Calculated properties

## PaPt2 (I4/mmm)
r²SCAN results
net magnetic moment: 0.00 μB per atom